First-principles data

r2SCAN gives Ba3 Cr1 O9 Ta2 in P-3m1, No. 164 a cell volume per atom of 13 Å³/atom.
r2SCAN predicts that Zn_Li in Cr1 F6 Li2 in P4_2/mnm, No. 136 (site fraction 1/8) has a calculated electronic gap between occupied and empty levels of 0.000 eV.
r2SCAN gives the (010) surface of Y4CuIn in P21/m (10.4 Å film) a WF of 2.6 eV.
r2SCAN gives neutral Zn_i in Ba3 Mg2 Zn1 in P4/mmm, No. 123 (24-atom simulation cell) a maximum atomic displacement in the host lattice of 0.702 Å.